[r2SCAN+rVV10] (001)-oriented polar orthorhombic Hf0.5Zr0.5O2 (space group Pca2_1) between short-circuited (110)-oriented tungsten electrodes, 8 cation planes thick, ordered alloy, bcc W strained to fit the film, abrupt single-domain model, polarization counted from cubic fluorite, with Nb in place of all the outermost cations and 1/2 O added for each outermost cation at its top interface, polarized away from the top interface (remark: the same calculation in HSE06 missed its lab check): electron injection barrier at the electrode from which the polarization points away = 1.72 eV, electron Schottky barrier height with polarization pointing toward the interface = 1.93 eV, Schottky barrier for holes ΦBp (P away from the contact) = 2.91 eV, p-type SBH (polarization into the interface) = 2.70 eV